Simulation summary

DFT-PBEsol gives Hf3Ni3Sb4 in I-43d a bulk modulus of 139 GPa.
r2SCAN+rVV10 predicts that HfW17Se36 in #187 has a bulk modulus of 52 GPa.
DFT-r2SCAN predicts that SnTe5 in #10 has a bulk modulus of 32 GPa.
r2SCAN+rVV10 gives Nb3As in #86 a bulk modulus of 196 GPa.
DFT-r2SCAN gives SrCa2CdO4 in #65 a bulk modulus of 116 GPa.
DFT-r2SCAN predicts that Ti8C4N in #166 has a bulk modulus of 184 GPa.
DFT-r2SCAN predicts that Sc3Fe3InGa8 in #221 has a bulk modulus of 95 GPa.
DFT-r2SCAN predicts that OsSe2 in #58 has a bulk modulus of 155 GPa.
DFT-r2SCAN gives ZrMnSi2 in Immm a bulk modulus of 134 GPa.
DFT-r2SCAN predicts that Ta2V3Si3 in Ibam has a bulk modulus of 214 GPa.
DFT-r2SCAN predicts that Ti6AuGa in #200 has a bulk modulus of 131 GPa.
r2SCAN+rVV10 gives AgP15 in #2 a bulk modulus of 31 GPa.
DFT-r2SCAN gives CaCuIn2 in #63 a bulk modulus of 58 GPa.
DFT-r2SCAN predicts that GdRh3B in #221 has a bulk modulus of 191 GPa.
r2SCAN+U predicts that LiNiFeO4 in C2/c has a bulk modulus of 127 GPa.
r2SCAN+U predicts that FeTi5Nb18O36 in #143 has a bulk modulus of 163 GPa.
r2SCAN+rVV10 gives Pd(IO3)2 in #61 a bulk modulus of 37 GPa.
r2SCAN+rVV10 gives Ni2Ta9S6 in #189 a bulk modulus of 145 GPa.
DFT-r2SCAN gives MgMoO4 in #2 (spin-unpolarized) a bulk modulus of 135 GPa.
DFT-r2SCAN gives ZrCu7Al5 in Imm2 a bulk modulus of 141 GPa.
DFT-r2SCAN gives ScTi2TaRu4 in #123 a bulk modulus of 218 GPa.
r2SCAN+U predicts that MoO(PO4) in #9 has a bulk modulus of 65 GPa.
DFT-r2SCAN predicts that CaZnBi2 in #139 has a bulk modulus of 39 GPa.
DFT-r2SCAN gives Sc3Ga in P63/mmc a bulk modulus of 71 GPa.
DFT-r2SCAN predicts that Li5Ag4 in #139 has a bulk modulus of 44 GPa.
DFT-r2SCAN gives BiGa2S4 in #126 a bulk modulus of 25 GPa.
DFT-r2SCAN gives MnNi5P in #123 a bulk modulus of 193 GPa.
r2SCAN+rVV10 gives Ag2HgSnTe4 in #82 a bulk modulus of 44 GPa.
DFT-r2SCAN gives Ti3W(PO4)6 in #146 a bulk modulus of 64 GPa.
r2SCAN+U gives Ca8La8Mn7Fe8SiO48 in #1 a bulk modulus of 188 GPa.
r2SCAN+U+rVV10 predicts that WMo2O6 in #136 has a bulk modulus of 225 GPa.
r2SCAN+rVV10 predicts that Th2Co2In in #127 has a bulk modulus of 110 GPa.